Compound & Case & Theory & Remark & Result \\
\hline
lone iridium adatom at an A step on Ir(111) whose edge has tungsten in every second site & - & DFT-PBEsol & the added element's arrangement is assumed & adatom energy at the step bottom relative to the terrace -1.942 eV \\
clean Si(001)-(2×1) under −1.5% biaxial strain & reaction Si2H6(g) → SiH3* + SiH3* (dissociative adsorption; the two halves go to facing atoms of two dimer rows) at whichever two nearby dimer atoms give the lowest path (bare Si and bare Si), lateral cell area of 2.29 nm² & rev-vdW-DF2//r²SCAN+rVV10 & not checked against measurements; a state with two lone dangling bonds may have a lower, spin-polarized form & energy change on going from the separated reactants to the product -1.75 eV \\
aqueous-phase hydrolysis of the Ga-As linkage by H$_{3}$O⁺ in the Ga(OH)$_{2}$(H$_{2}$O)-AsH$_{2}$ cluster representing GaAs & hydrolysis reaction, 4 additional explicit waters, etchant concentration 1 mol/L & ωB97M-V/SMD//B3LYP-D4 & this method missed its lab check; no saddle was found, so a constrained structure stands in for it; in ωB97M-V/SMD it lies below a neighboring minimum, so is no barrier from that side; includes the metal's uptake of water; the metal may hold too few waters & Gibbs energy at 25 °C of the second transition state, where the gallium–arsenic bond breaks, referenced to infinitely separated reactants 2.5 kJ mol⁻¹ \\
vacant O site near the boundary between non-crystalline Al$_{2}$O$_{3}$ and non-crystalline InGa$_{3}$Zn$_{2}$O$_{8}$ & z = 2.6 Å into a-InGa$_{3}$Zn$_{2}$O$_{8}$ (z = 0 at interface 1), bonding neighbors: 1 Ga, 2 Zn & DFT-HSE06 & one site in one model; shallow levels aren't counted; includes a wider rearrangement of the stack; a lower structure may be missing & equilibrium trap charge state with E$_{F}$ at E$_{v}$ of a-InGa$_{3}$Zn$_{2}$O$_{8}$ 2 e; charge state of lowest formation energy at the conduction band minimum of amorphous InGa$_{3}$Zn$_{2}$O$_{8}$ 0.00 e \\
gas-phase ion-pair formation e⁻ + nPrCHO → CH3CH2CH2CO⁺ + H⁻ + e⁻ & parent molecule: butanal & r²SCAN-D4//ωB97X-D3(BJ) & not checked against measurements & thermodynamic threshold (T = 0 K) 9.65 eV \\
a single Ru adatom on Cu(111) with Au in a quarter of its top layer & - & r²SCAN+rVV10 & the added element's arrangement is assumed & shortest distance to an Cu atom at the most stable adsorption site 2.43 Å; height above the topmost atom of the clean surface at the most stable adsorption site 1.64 Å; Bader charge at the most stable site 0.20 e; size of the adatom's Hirshfeld spin moment at its lowest-energy binding site 2.57 μB \\
gaseous NbO(OMe)2 & name: dimethoxooxoniobium & ωB97X-D3(BJ) & - & zero-point energy 2.354 eV \\
Ge(001)-2×1:H (otherwise fully H-covered) at −1.5% in-plane strain & reaction Cl* + H* → HCl(g) (recombinative desorption) with one atom from each of two neighbouring top atoms that aren't dimerised (GeH-Cl and GeH-H), lateral cell area of 2.48 nm² & RPBE//r²SCAN+rVV10 & not checked against measurements & reaction energy including product desorption 0.09 eV; energy change of reaction up to the adsorbed products 0.16 eV; desorption energy E$_{des}$ (gaseous product) -0.07 eV \\